| Compound | System | Theory | Remark | Energy of the molecule beside the bond before it reacts (relative to the free gas and the empty glass) [eV] |
|---|---|---|---|---|
| Si52N56H16 model of Si-rich a-SiN:H with 13% hydrogen content | reaction Si-N + H2 → Si-H + H-N of one molecule with one Si-N bond, one bond chosen for a low-lying TS, d(Si–N) = 1.85 Å, ∠Si–N–Si = 110° and 131° from this bond, 4 N on the attacked Si, 3 Si on the leaving N | rev-vdW-DF2 on r²SCAN+rVV10 geometries | not checked against measurements; the glass is a bond-switching model | -0.12 |
| organosilicate glass (SiCOH) with one methyl group to each Si (modelled as Si22C22O33H66) | reaction Si-CH3 + HF → Si-F + CH4 of one molecule with one Si-CH3 bond, at one 1.84 Å bond picked as typical, with the attacked Si bonded to 3 O and 1 C, and the leaving C to 3 H and 1 Si at angles of 109°, 111° and 113° to the bond | r²SCAN+rVV10 | not checked against measurements; the glass is a bond-switching model | -0.44 |
| borophosphosilicate glass with three B and two P to 14 Si (modelled as Si28B6P4O75) | reaction B-O + NH3 → B-NH2 + H-O of one molecule with one B-O bond, at one 1.35 Å bond picked as typical, with the attacked B bonded to 3 O, and the leaving O to 1 B and 1 Si at an angle of 149° to the bond | r²SCAN on r²SCAN+rVV10 geometries | not checked against measurements; the glass is a bond-switching model; other bonds change too | -0.53 |
| hydrogenated amorphous silicon carbonitride (SiCN:H) with 39% H (modelled as Si36N22C28H54) | reaction Si-N + H2S → Si-SH + H-N of one molecule with one Si-N bond, at one 1.81 Å bond picked as typical, with the attacked Si bonded to 1 H, 1 N and 2 C, and the leaving N to 3 Si at angles of 109° and 123° to the bond | r²SCAN on r²SCAN+rVV10 geometries | not checked against measurements; the glass is a bond-switching model; includes a lasting rearrangement of the glass | 0.33 |
| a-SiN:H with 20 at.% H (Si44N62H26 model) | reaction Si-H + H2 → Si-H + H2 of one molecule with one Si-H bond, cleavage of one 1.49 Å bond chosen for a low-lying transition state, between an attacked Si bonded to 1 H and 3 N and a leaving H bonded to 1 Si | r²SCAN+rVV10 | not checked against measurements; the glass is a bond-switching model | -0.04 |
| fluorosilicate glass (SiOF) with 7% F (modelled as Si36F8O68) | reaction Si-O + H2 → Si-H + H-O of one molecule with one Si-O bond, at one 1.62 Å bond picked as typical, with the attacked Si bonded to 4 O, and the leaving O to 2 Si at an angle of 128° to the bond | r²SCAN on r²SCAN+rVV10 geometries | not checked against measurements; the glass is a bond-switching model | -0.05 |
| non-crystalline Si2N2O | reaction Si-N + HBr → Si-Br + H-N of one molecule with one Si-N bond, for a single 1.72 Å bond selected for its low transition-state energy, attacked Si coordinated by 1 O and 3 N, leaving N by 3 Si at 87° and 122° to that bond | r²SCAN on r²SCAN+rVV10 geometries | not checked against measurements; a learned potential made the glass | 0.86 |
| non-crystalline SiOCN with 11 atom % H (represented by Si40O40N18C10H14) | reaction Si-N + HCl → Si-Cl + H-N of one molecule with one Si-N bond, at a typical bond of length 1.74 Å, where the Si under attack has 3 O and 1 N neighbors and the departing N has 1 H and 2 Si, at 107° and 139° to the bond | r²SCAN+rVV10 | not checked against measurements; the glass is a bond-switching model | -0.51 |
| organosilicate glass (SiCOH) with 25% of its bridges as Si-CH2-Si (Si32C16O48H32 model) | reaction Si-O + NH3 → Si-NH2 + H-O of one molecule with one Si-O bond, at a typical Si–O–Si linkage of 131°, breaking bond 1.64 Å, target Si bonded to 2 O and 2 C, leaving O to 2 Si | rev-vdW-DF2 on r²SCAN+rVV10 geometries | not checked against measurements; the glass is a bond-switching model | -0.21 |
| amorphous Zr2Al2O7 | reaction Al-O + H2O → Al-OH + H-O of one molecule with one Al-O bond, at one 2.08 Å bond picked as typical, with the attacked Al bonded to 5 O, and the leaving O to 2 Al and 2 Zr at angles of 91°, 94° and 109° to the bond | r²SCAN+rVV10 | not checked against measurements; a learned potential made the glass; other bonds change too; the search is unsure in glasses with a metal | 0.85 |
| non-crystalline HfSiO4 | reaction Si-O + H2O → Si-OH + H-O of one molecule with one Si-O bond, single typical site: bond length 1.62 Å, Si under attack with 4 O neighbors, departing O with 2 Si neighbors and a bond angle of 133° | rev-vdW-DF2 on r²SCAN+rVV10 geometries | not checked against measurements; a learned potential made the glass; the search is unsure in glasses with a metal | -0.33 |
| phosphosilicate glass (PSG) with P:Si = 1:8 (Si32P4O74 model) | reaction Si-O + HBr → Si-Br + H-O of one molecule with one Si-O bond, single typical site: bond length 1.61 Å, Si under attack with 4 O neighbors, departing O with 2 Si neighbors and a bond angle of 162° | r²SCAN on r²SCAN+rVV10 geometries | not checked against measurements; the glass is a bond-switching model | -0.06 |
| a-SiCN:H (21 at.% H, Si46N32C26H28) | reaction Si-H + H2O → Si-OH + H2 of one molecule with one Si-H bond, at one 1.49 Å bond picked for a low transition state and for a low product, with the attacked Si bonded to 1 H and 3 N, and the leaving H to 1 Si | PBE0-D3(BJ) on r²SCAN+rVV10 geometries | not checked against measurements; the glass is a bond-switching model; this glass's gap and easiest reactions may be those of defects | -0.65 |
| non-crystalline SiBCN with 8 atom % H (represented by Si28B24N54C8H10) | reaction Si-C + H2O → Si-OH + H-C of one molecule with one Si-C bond, at a typical Si–C linkage of 1.9 Å, target Si bonded to 2 N and 2 C, leaving C to 2 B and 2 Si, with Si–C–X angles of 95°, 115° and 130° | r²SCAN+rVV10 | not checked against measurements; the glass is a bond-switching model; this glass's gap and easiest reactions may be those of defects | -0.29 |
| carbon-doped oxide (SiCOH) with two CH3 for every three Si (amorphous Si27C18O45H54 model) | reaction Si-O + NH3 → Si-NH2 + H-O of one molecule with one Si-O bond, scission of one 1.64 Å bond chosen for its low-lying transition state, with 3 O and 1 C around the attacked silicon and 2 Si subtending 130° at the leaving oxygen | r²SCAN on r²SCAN+rVV10 geometries | not checked against measurements; the glass is a bond-switching model | -0.02 |
| non-crystalline Sc2O3 | reaction Sc-O + H2O → Sc-OH + H-O of one molecule with one Sc-O bond, one bond chosen for a low-lying TS, d(Sc–O) = 2.02 Å, ∠Sc–O–Sc = 98° and 123° from this bond, 6 O on the attacked Sc, 3 Sc on the leaving O | PBE0-D3(BJ) on r²SCAN+rVV10 geometries | not checked against measurements; a learned potential made the glass; other bonds change too; the search is unsure in glasses with a metal | -0.11 |